compound & symmetry & functional & ε(0) & expt. \\
\hline
Ba$_{2}$Ti$_{6}$O$_{11}$N$_{2}$ & Cm & r²SCANh & 41.1 & - \\
SrB$_{4}$O$_{7}$ (strontium tetraborate) & Pmn2$_{1}$ & r²SCAN0 & 8.7 & - \\
rhombohedral dysprosium oxide fluoride & - & r²SCANh & 11.8 & - \\
Mg$_{2}$CdO$_{3}$ & P$\bar{3}$m1 & HSE06 & 13.5 & - \\
Cu$_{2}$SiSe$_{3}$ & Cc & r²SCANh & 10.4 & - \\
Ca2ScTaO6 & P21/c & r²SCANh & 28.5 & - \\
CuGe$_{12}$Si$_{16}$P$_{3}$ & P1 & r2SCAN & 15.1 & - \\
trirutile-type lithium hexafluorotitanate & - & r²SCAN0 & 8.2 & - \\
orthorhombic CaHfO3 & Pnma & HSE06 & 29.4 & - \\
Li$_{3}$Zn$_{2}$SbO$_{6}$ & C2/m & r²SCANh & 18.4 & - \\
ordered Mg$_{0.6}$Hg$_{0.4}$Se & I$\bar{4}$m2 & r²SCAN+rVV10 & 11.5 & - \\
gamma-magnesium orthogermanate & - & r²SCAN0 & 7.6 & - \\
CdIn$_{3}$AsTe$_{4}$ & P1 & r2SCAN & 12.3 & - \\
Zr3GeO8 & I-42m & PBE0 & 22.7 & - \\
monoclinic aluminium niobate & - & r2SCAN & 12.4 & static permittivity = 12 (ceramic, microwave frequency) \\
BaCdGa$_{4}$O$_{8}$ & Imm2 & r²SCANh & 11.2 & - \\